First-principles data

Formula	Symmetry	System	Method	Remark	Ionization potential (IP) [eV]	experiment
InAs (indium arsenide)	-	(110) film, thickness ~9 Å, Sb replacing the outermost As atoms	PBE+D3(BJ)	-	4.4	-
HInO2	Pmn21	(100) surface, 8.1 Å film	PBE0@PBE	-	7.9	-
Al₂CO (aluminum monoxycarbide)	P-6m2, No. 187	(11-20) slab, thickness t = 8.6 Å	r2SCAN meta-GGA	-	5.3	-
1T-PtSe2	P-3m1	sheet, 2 layers	r2SCAN meta-GGA	-	5.1	-
BiSb (bismuth antimonide)	R3m, No. 160	(11-20) slab, thickness t = 9.0 Å	GGA-PBE	-	4.4	-
LiAgTa2Te6	C2/m	(010) surface, 7.3 Å film	r2SCAN meta-GGA	-	5.0	-
AlNaAsI	Fmmm, No. 69	(110) slab, thickness t = 5.9 Å	HSE06@PBE	-	4.9	-
Bi4SSe3Te2	C2/m	sheet, 2 layers	optB86b-vdW	-	5.4	-
M'-yttrium tantalate	-	(010) slab, thickness t = 11.1 Å	GGA-PBEsol	-	7.4	-
GaAgSeTe	P3m1, No. 156	(11-20) slab, thickness t = 7.7 Å	DFT-LDA	doubtful: the cells may differ in a second way, such as a distortion that only some of them made, so their differences needn't come from the stated change	5.6	-
ordered Sc₂S₁.₅Se₁.₅	-	sheet	HSE06 hybrid DFT	-	7.1	-
MgTe	-	(110) film, about 12 Å thick	HSE06@PBE	-	5.2	-
SnGeS₃	P2₁/c, No. 14	sheet, layer count 1	GGA-PBEsol	-	5.5	-
AuAsP₂Se₇	C2, No. 5	sheet, 2 layers thick	DFT-LDA	doubtful	4.7	-
ordered Mg₀.₅Zn₀.₅Se	R3m, No. 160	(11-20) slab, thickness t = 4.0 Å	HSE06@PBE	-	6.7	-
Sc₂CS	P3m1, No. 156	(11-20) slab, thickness t = 5.7 Å	r2SCAN meta-GGA	-	3.6	-
rock-salt barium sulfide	-	(110) slab, thickness t = 11.4 Å	PBEsol+D3(BJ)	-	3.7	BaS (cubic, Fm-3m): ionisation energy 4.9 eV (298 K, photoelectric threshold)
Sn₂CdO₃	C2/m, No. 12	(100) slab, thickness t = 9.1 Å	PBE0@PBE	-	5.4	-
CdZn₂Hg₃S₃Se₃	P31m, No. 157	(10-10) slab, thickness t = 6.2 Å	GGA-PBEsol	-	5.9	-
InScO₃	R-3, No. 148	(0001) slab, thickness t = 9.5 Å	RPBE	-	6.2	-
AlScYN₃	P3m1, No. 156	(11-20) slab, thickness t = 9.6 Å	DFT-LDA	-	3.5	-
ordered In₀.₂Ga₀.₈As	I-4, No. 82	(100) slab, thickness t = 13.7 Å	GGA-PBEsol	-	5.0	-
AlTaO₄ (aluminum tantalate)	I4₁md, No. 109	(110) slab, thickness t = 9.2 Å	r2SCAN meta-GGA	-	8.3	-
BP (boron phosphide)	P6₃/mmc, No. 194	sheet, 3 layers thick	DFT-LDA	-	5.3	-